Simulation summary

compound, symmetry, system, functional, remark, result
gaseous FeCpCl(CO)2⁻, -, "doublet, anion of: dicarbonylchloro(cyclopentadienyl)iron", r2SCAN-D4//ωB97X-D3(BJ), -, electronic spin-state splitting E_quartet − E_doublet 0.69 eV
HfCp(NMe2)3 adsorbed on bare bixbyite In2O3(111), -, "coverage 0.56 per nm², intact", r2SCAN+rVV10, -, "min. d(N–In), adsorbate N to surface In 2.31 Å; min. d(Hf–O), adsorbate Hf to surface O 2.20 Å; largest Hf-N bond length change, adsorbed minus free molecule 0.230 Å; largest Hf-C bond length change, adsorbed minus free molecule 0.099 Å; largest C-N bond length change, adsorbed minus free molecule 0.023 Å"
gaseous WClBr3, -, name: tribromochlorotungsten, PBE0-D3(BJ)//ωB97X-D3(BJ), not checked against measurements, ionization energy without geometry relaxation 8.04 eV; IP_ad 7.85 eV; E(neutral) − E(anion) with both at the neutral equilibrium geometry 1.71 eV; adiabatic electron affinity 2.23 eV; vertical detachment energy of the anion 2.79 eV
"thermal ALD of Ir on Ir(211) from IrCp(CO)2, then O3, then H2", -, "doses: 10 Pa for 2 s then 100 Pa for 10 s then 100 Pa for 10 s, with 5 s purges", a mean-field microkinetic model on optB88-vdW//rev-vdW-DF2 (worse than guessing on published processes), "this model missed its lab check; every site acts as a step edge in the model; the precursor already loosens a ligand as it lands; the model has no sink for the precursor's carbon, so any that stays limits growth; self-limited growth; the outcome rests on a by-product's vapour pressure, which is very unsure", net Ir deposition per ALD cycle at 400 °C 8.1 atoms/nm²
pristine α-Al2O3(0001), -, "Cl atom (bonded to Zr, and to Al of the surface; Cl-Zr 2.58 Å, Cl-surface Al 2.29 Å) of intact adsorbed ZrCl4, adsorption density 0.73 nm⁻²", PBEsol ΔSCF on r2SCAN+rVV10 geometries, not checked against measurements, Cl 2p3/2 core-level shift (CLS) from the line of Cl bound to Zr in gas-phase ZrCl4 -0.94 eV
β-Ga2O3, C2/m, "C on O's site next to C on O's site, charge +2, at a 3-fold site of O, C1 symmetry, atom: one of the defect's two C, with 1 C and 3 Ga as neighbours", DFT (r2SCAN), -, "Einstein frequency along the stiffest axis (all other atoms fixed) 1361 cm^-1; ν̃_E (intermediate-stiffness axis, all other atoms fixed) 511 cm^-1; ν̃_E (softest axis, all other atoms fixed) 347 cm^-1"
hexagonal gallium(III) nitride, -, "Li_Ga, charge 0, spin 1, about Cs symmetry, nucleus: Li with 4 N at 1.91 to 2.33 Å, part of the defect, 2.25 Å from the atom with the most spin", r2SCAN on HSE06 geometries, -, ⁷Li isotropic hyperfine coupling constant -8.91 MHz; lithium-7 axial hyperfine parameter (A∥ − a_iso)/2 -1.13 MHz; e²qQ/h for ⁷Li 0.39 MHz; spin density integrated over the atom's Voronoi cell 0.044 electrons
"hydroxylated monoclinic HfO2(-111) surface (2.3 terminal OH/nm², 2.3 bridging OH/nm²)", -, "Ti atom (bonded to 4 Cl, and to O of the surface) of intact adsorbed TiCl4, adsorption density 0.76 nm⁻²", r2SCAN on r2SCAN+rVV10 geometries, "a bond of the surface opens; less sure, as electrons probably drifted into a level that the hole pulls down", "Q_Bader of Ti (final state, incl. core-hole charge) 1.83 e; adsorbate Bader electron gain in the core-hole state (overstates charge transfer) 0.53"